First-principles data

At the transition-state theory on ωB97M-V//r2SCAN+rVV10 level, the reaction Ru(C5H5)* + H2 → RuH* + CpH on methylated amorphous SiO2 (a model of SiOCH), with 2.8 Si-CH3 and 1.4 OH per nm², carrying the product of O-H* + RuCp2 → O-Ru(C5H5)* + CpH (1.45 nm² cell, gas at 10 Pa) (remark: not checked against measurements; a lower path may exist; a spin crossing wasn't calculated; its electronic state is in doubt; one patch of a glass that a learned potential made; the slab may have a lower form; with estimated vibrations) shows an Arrhenius activation energy of the reaction from the adsorbed state at 250 °C of 1.69 eV, a base-10 logarithm of the unimolecular rate constant from the adsorbed state in s⁻¹ at 250 °C of -3.1, a decadic logarithm of the reverse reaction rate constant, k in s⁻¹, at 250 °C of 3.3 and a log10 of the forward rate per site in s⁻¹ at 250 °C, ignoring the reverse reaction of -9.8.
At the transition-state theory on r2SCAN+rVV10 level, MoOF4 adsorbed on a full inhibitor layer of acetylacetone (enol) (bound by Hacac → C5H7O2* + ½ H2; 3.4 per nm²) on pristine (100) surface of TiN (in-plane cell area 1.78 nm²) (remark: not checked against measurements; each molecule is taken to wait as the bound ion; its electronic state is in doubt; the adsorbed precursor is ionized, so this holds only at about one per cell; with estimated vibrations) shows an activation energy for molecular desorption from the Arrhenius equation at 400 °C of 1.71 eV, a log10 of the pre-exponential for desorption of the adsorbed molecule without reaction, in s⁻¹, at 400 °C of 15.9, a lg(k_des/s⁻¹), molecular desorption, T = 250 °C of -0.6, a lg(k_des/s⁻¹), molecular desorption, T = 400 °C of 3.1 and a lg(k_des/s⁻¹), molecular desorption, T = 550 °C of 5.4.
At the rev-vdW-DF2//r2SCAN+rVV10 level, HBr on Si(100)(2×1) with a single NH₂ and a single H on each dimer, the NH₂ groups aligned on one side of the row (non-dissociative adsorption, θ = 0.85 nm⁻²) (remark: not checked against measurements; at best metastable, as a reacted form is lower in r2SCAN+rVV10) shows an adsorption energy (negative if bound) of -0.26 eV.
At the rev-vdW-DF2 level, an ordered monolayer of the sulfonic acid C10H5F17O3S (R-SO3H → RSO3* + H*, R = 1H,1H,2H,2H-perfluorodecyl, H* on a surface anion) on pristine (111) face of Cu₂O (coverage 2.15 molecules nm⁻², 2 per surface cell) (remark: this kind of calculation missed its lab check; such tilts were far too large; a non-stoichiometric surface may be more stable; includes a rearrangement of the surface) shows an average tail tilt angle from the surface normal of 59 degrees.
According to DFT (r2SCAN), a Zn atom (neighbours O at 1.92, 1.94 and 1.97 Å; nearest metal Ga at 3.10 Å; 4.38 Å from the defect) at an O vacancy (charge +1; the missing O was bonded to 3 Ga and 1 Zn; nearest metals Ga at 1.6 Å, Zn at 2.2 Å, Ga at 2.5 Å, Ga at 2.5 Å and Ga at 3.2 Å) in amorphous GaZnO_x (Ga/Zn = 5/1) (remark: not checked against measurements; a learned potential made the glass; the isotropic part lacks core polarization; this form is never the stable one in HSE06) has a ⁶⁷Zn isotropic hyperfine parameter A_iso of 37.6 MHz, a ⁶⁷Zn hyperfine principal value (smallest in magnitude) of 36.3 MHz, a principal ⁶⁷Zn hyperfine coupling constant of intermediate magnitude of 36.9 MHz and a ⁶⁷Zn hyperfine tensor eigenvalue of greatest magnitude of 39.5 MHz.
At the ωB97M-V//PBE0-D3(BJ) level, the gas-phase reaction AlMe2(OiPr) → AlHMe2 + Me2CO (remark: not checked against measurements) shows a reaction enthalpy change, ΔH_rxn (298 K) of 188.9 kJ/mol, a ΔG_rxn at 298 K and 1 bar of 138 kJ/mol, a ΔG_rxn at 500 K and 1 bar of 101 kJ/mol and a ΔG_rxn at 700 K and 1 bar of 65 kJ/mol.
According to rev-vdW-DF2, the splitting of adsorbed TaBr₂ into adsorbed TaBr and one bromine adatom on the nitrogen-terminated (101̄1) plane of epsilon-phase TaN has a Ta-Br bond length in the transition state (breaking bond) of 3.02 Å, a magnitude of the TS imaginary frequency with the slab atoms held fixed of 20 cm⁻¹, a total net Bader charge of the adsorbed species in the TS geometry of 0.20 e and a ZPE(TS) − ZPE(reactant state) of -0.01 eV.
According to LAK on r2SCAN geometries, an In atom (bonded to 6 O at 2.11 to 2.28 Å) in amorphous In₂O₃ (a-In₂O₃) (pristine, quenched model 2) (remark: such values missed their lab check, which had only other elements; a learned potential made the glass) has an indium-115 quadrupolar coupling C_Q of 115 MHz.
According to ωB97M-V/SMD//B3LYP-D4 with 12 explicit outer waters, the aqueous equilibrium [Si(C4H5O6)(OH)3] ⇌ [Si(C4H4O6)(OH)3]⁻ + H⁺ (ligand, in any protonation state: L-tartrate) (remark: this method missed its lab check; the method's mean absolute error on like measurements is 1.6 log units) has a pK_a at 25 °C of 3.4 and a standard free energy of reaction (ΔG°_r, 25 °C) of 19.5 kJ/mol.
At the LAK on r2SCAN geometries level, an O atom (bonded to 3 Ga; 3.63 Å from the defect) at an O vacancy (charge 0; the missing O was bonded to 1 In and 2 Ga; nearest metals Ga at 1.6 Å, Ga at 1.8 Å, In at 2.3 Å, Zn at 2.9 Å and Zn at 3.0 Å) in amorphous InGaZnO₄ (a-InGaZnO₄) (remark: such values missed their lab check; a learned potential made the glass) shows a ¹⁷O quadrupolar coupling constant C_Q of 4.79 MHz.
At the DFT (LDA) level, perovskite-type SrZrO₃ (film orientation (001), biaxial strain +2%, space group Pnma (No. 62), pseudocubic frame with a ≤ b) (remark: the same calculation in PBEsol on the r2SCAN+rVV10 structure missed its lab check) shows an a-axis high-frequency permittivity ε∞ of 4.69, an electronic dielectric constant ε∞ along b of 4.69 and a clamped-ion dielectric constant in the c direction of 4.63.
At the transition-state theory with Eckart tunneling on r2SCAN-D4//ωB97X-D3(BJ) level, the gas-phase ligand exchange Ti(N(CH3)2)4 + Si2H6 → TiH(N(CH3)2)3 + CH3N(CH3)SiH2SiH3 (remark: not checked against measurements) shows a log₁₀[k∞(100 °C)/(cm³ molec⁻¹ s⁻¹)] of -22.1, a log₁₀[k∞(200 °C)/(cm³ molec⁻¹ s⁻¹)] of -20.7, a log₁₀[k∞(300 °C)/(cm³ molec⁻¹ s⁻¹)] of -19.8 and a log₁₀[k∞(400 °C)/(cm³ molec⁻¹ s⁻¹)] of -19.1.
According to r2SCAN+rVV10//rev-vdW-DF2, the reaction Ir(C2H4)2(acac)* + O* → Ir(C2H4)2* + CH3C(O)2CHC(CH3)O* on Ir(111) (acac: acetylacetonate) (remark: this method puts whole depositions too far uphill) has an energy of reaction with all species adsorbed separately of -0.46 eV.
According to r2SCAN+rVV10//rev-vdW-DF2, loss of one Cl atom from adsorbed SiCl₂N(CH₃)₂ to the surface, forming SiClN(CH₃)₂* and Cl*, on Si-terminated TiSi₂ (C54) (111) (remark: the same calculation in rev-vdW-DF2 missed its lab check) has an energy barrier for the surface reaction from the adsorbed initial state of 0.76 eV.
According to a mean-field microkinetic model on r2SCAN+rVV10//rev-vdW-DF2 (worse than guessing on published processes), thermal atomic layer deposition of ruthenium on Ru(0001) from Ru(C₆H₆)(1,3-cyclohexadiene) followed by O₂ and then H₂ (doses: 10 Pa for 2 s then 100 Pa for 10 s then 100 Pa for 10 s, with 5 s purges, chd: 1,3-cyclohexadiene) (remark: this model missed its lab check; depends on steps whose barriers are unknown; the model has no sink for the precursor's carbon, so any that stays limits growth; self-limited growth; growth that counts as self-limited may still rise with the dose) has a net number of Ru atoms deposited per unit area per cycle at 300 °C of 11 atoms/nm² and a net number of Ru atoms deposited per unit area per cycle at 400 °C of 1.9 atoms/nm².
At the r2SCAN on HSE06 geometries level, a nitrogen-on-aluminum antisite defect in wurtzite AlN (charge -2, spin 1, about Cs symmetry, nucleus: Al with 4 N at 1.88 to 1.89 Å, 4.47 Å from the atom with the most spin, mean of 2 alike) shows a ²⁷Al nuclear quadrupole coupling constant (NQCC) of -0.82 MHz and a Voronoi atomic spin population ρ of 0.002 electrons.
At the HSE06 on r2SCAN geometries level, an In atom (with a share of the trapped electrons; neighbours O at 2.18, 2.19, 2.25, 2.26 and 2.63 Å; nearest metal In at 2.81 Å; 2.8 Å from the defect) at interstitial H (charge -1; as a hydroxyl; nearest metals In at 2.5 Å, Zn at 2.7 Å, In at 2.7 Å, In at 2.8 Å and In at 3.1 Å) in amorphous indium gallium zinc oxide with an atomic ratio of In:Ga:Zn = 3:1:1 (remark: such values missed their lab check, which had only other elements; a learned potential made the glass; it may ionize in a larger cell; metals trap two of the electrons, and in HSE06 such forms are almost never as stable as charge +1; includes a lasting rearrangement of the glass; the sign means little, as η is near 1) shows an indium-115 quadrupolar coupling C_Q of 140 MHz and an EFG asymmetry parameter η of 0.91.
At the PBE0-D3(BJ)//ωB97X-D3(BJ) level, the reaction GeCl(OH)₃(g) + e⁻ → Ge(OH)₃⁺(g) + Cl(g) + 2e⁻ (remark: not checked against measurements) shows a thermodynamic threshold (T = 0 K) of 11.77 eV.
At the RPBE//r2SCAN+rVV10 level, the etch step *MoCl3 + *Cl → MoCl4(g) (the Mo is an adatom, and takes Cl from the terrace) on Mo(110) with 3.6 Cl/nm² on the terrace (1.12 nm² slab cell) (remark: not checked against measurements; a structure isn't fully relaxed; its electronic state is in doubt) shows a reaction energy with the products still adsorbed of -0.04 eV.
According to transition-state theory on HSE06-D3(BJ)//r2SCAN+rVV10, MoO2Br2 adsorbed on amorphous MoO₃ with 4.1 × 10¹⁴ OH/cm² (model of Mo native oxide) (in-plane cell area 1.46 nm²) (remark: not checked against measurements; one patch of a glass that a learned potential made) has an activation energy for molecular desorption from the Arrhenius equation at 250 °C of 0.73 eV, a lg(k_des/s⁻¹), molecular desorption, T = 150 °C of 9.1, a lg(k_des/s⁻¹), molecular desorption, T = 250 °C of 10.7, a lg(k_des/s⁻¹), molecular desorption, T = 350 °C of 11.8 and a lg(k_des/s⁻¹), molecular desorption, T = 450 °C of 12.6.
At the DFT (r2SCAN) level, a Ga atom (bonded to 5 O; 3.83 Å from the defect) at interstitial H (charge -1; as a hydroxyl; nearest metals In at 2.6 Å, Ga at 2.6 Å, In at 2.8 Å, In at 2.8 Å and In at 3.1 Å) in amorphous InGaO_x (In/Ga = 3/1) (remark: such values missed their lab check; a learned potential made the glass; it may ionize in a larger cell; metals trap two of the electrons, and in HSE06 such forms are almost never as stable as charge +1; includes a lasting rearrangement of the glass) shows a C_Q (e²qQ/h) of ⁷¹Ga of -13.6 MHz and an EFG asymmetry parameter η of 0.11.
At the PBEsol on r2SCAN+rVV10 geometries level, rutile TiO₂ with 2 Al_Ti and 1 V_O per 16-f.u. cell (lowest-energy configuration found, (101) film strained 50% of the way to the RuO₂ lattice, space group P1, ideal rutile axes) (remark: not checked against measurements; the rutile cell can't hold a distortion that may lower it; for one orientation of the dopants) shows an average aluminum Born charge along a of 3.94 e, a bb component of the Born effective charge tensor averaged over Al sites of 3.90 e, an average c-axis Born charge of aluminum of 3.46 e, an average titanium Born charge along a of 5.58 e, a bb component of the Born effective charge tensor averaged over Ti sites of 5.48 e and an average c-axis Born charge of titanium of 7.11 e.
According to B2GP-PLYP-D3(BJ)//ωB97X-D3(BJ), the gas-phase dissociative electron attachment e⁻ + IrClBr → IrBr⁻ + Cl (remark: not checked against measurements; a ground state's spin is unsure) has a thermodynamic threshold (T = 0 K) of 1.92 eV.
According to ωB97X-D3(BJ), gaseous InH3(NH3) (name: amminetrihydridoindium) has a ZPE correction of 1.530 eV, a minimum harmonic frequency ω_min of 60 cm⁻¹ and a highest harmonic frequency of 3632 cm⁻¹.
At the transition-state theory on HSE06-D3(BJ)//r2SCAN+rVV10 level, the reaction [C2H5O]* + MoOCl4 → Cl* + [C2H5O]MoOCl3 at a full inhibitor layer of ethanol (bound by EtOH + OH* → C2H5O* + H2O; 5.4 per nm²) on amorphous Al₂O₃ surface with an OH density of 7.2 nm⁻² (in-plane cell area 1.11 nm², pressure of the gas 10 Pa) (remark: not checked against measurements; from a constrained structure, not a true saddle; one patch of a glass that a learned potential made; the slab has a lower form; with estimated vibrations) shows an Arrhenius activation energy of the reaction from the adsorbed state at 400 °C of 0.32 eV, a base-10 logarithm of the unimolecular rate constant from the adsorbed state in s⁻¹ at 400 °C of 10.5, a decadic logarithm of the reverse reaction rate constant, k in s⁻¹, at 400 °C of 7.3 and a log10 of the reactive uptake coefficient at 400 °C of -3.3.
At the CCSD(T)//PBE0-D3(BJ) level, the gas-phase reaction Zr(NMe2)4 + H2O → Zr(NMe2)3(OH) + HNMe2 (remark: not checked against measurements) shows a reaction enthalpy change, ΔH_rxn (298 K) of -57.0 kJ/mol.
At the hybrid DFT (HSE06) level, an arsenic atom occupying an oxygen lattice site in monoclinic HfO₂ (substitutional on Wyckoff letter e (multiplicity 4), CN(Hf) = 3, CN(O) = 1, overall mean neighbour distance 2.19 Å) shows a minimum As–O interatomic distance in charge state +5 of 1.76 Å, a displacement of As from the lattice site in charge state +5 of 1.91 Å, a minimum As–O interatomic distance in charge state +3 of 1.81 Å, a displacement of As from the lattice site in charge state +3 of 1.34 Å, a minimum As–O interatomic distance in charge state +2 of 1.92 Å and a displacement of As from the lattice site in charge state +2 of 1.53 Å.
At the LAK + Landauer transport level, the fcc Cu(111) / fcc Ir(111) junction (listed from the bottom up, matched at 13:12 surface cells, strained by up to 1.7%, each crystal's close-packed rows turned from the last one's by 16°) (remark: the same calculation in r2SCAN missed its lab check; an idealized interface) shows a specific resistance of 0.503 fΩ m², a ⟨R⟩ for electrons impinging from the bottom Cu lead of 25.8 %, a mean electron reflection probability for incidence from the upper Ir of 57.1 % and an areal Landauer conductance of 0.8241 ×10¹⁵ S/m².
According to HISS, a Si vacancy near the interface of SiO2 on Si(001) under 1.5% biaxial compression (2.1 Å into the Si from interface 1, at a site bonded to 4 Si) (remark: one site in one model; the same calculation in HSE06 missed its lab check) has an effective correlation energy U (negative for negative-U behavior), charge state 0 of 0.25 eV and an effective correlation energy U (negative for negative-U behavior), charge state -1 of 0.41 eV.
According to transition-state theory on rev-vdW-DF2//r2SCAN+rVV10, the reaction HfCl4 → HfCl3* + Cl* at a full inhibitor layer of trimethoxy(phenyl)silane (bound by SiPh(OMe)3 → SiC9H13O3* + ½ H2; 1.3 per nm²) on bare W(110) (1.48 nm² cell, gas at 10 Pa) (remark: not checked against measurements; with estimated vibrations) has an Arrhenius activation energy of the reaction from the adsorbed state at 250 °C of 0.43 eV, a base-10 logarithm of the unimolecular rate constant from the adsorbed state in s⁻¹ at 250 °C of 9.0, a decadic logarithm of the reverse reaction rate constant, k in s⁻¹, at 250 °C of 0.8 and a log10 of the reactive uptake coefficient at 250 °C of 0.0.
At the DFT (LDA) level, wurtzite ZnO doped with 33.3% Mg on the cation sites ((0001) film, -2% epitaxial strain, one Zn₃₂Mg₁₆O₄₈ SQS supercell) (remark: not checked against measurements) shows a static k value perpendicular to the c-axis at fixed strain of 7.37 and an εzz (static, z ∥ c) at constant strain of 8.01.
At the B3LYP-D4/C-PCM level, H₃O⁺-assisted cleavage of the V–O bond by HF in water for the VO(OH)₂-OVO(OH)₂ cluster model of V₂O₅ (3 extra explicit H2O, [preassociated etchant] = 1 M, via initial coordination of the entering group to the metal) (remark: this method missed its lab check; the metal has fewer neighbors than in many solids, so may react far more easily than its film; the metal may hold too few waters; ωB97M-V's barriers on metals are below measured ones; forms with a further bridge, which can be much lower, were left out) shows a free-energy increase ΔG at 25 °C between the two states identified by ωB97M-V as setting the barrier of 38.9 kJ/mol.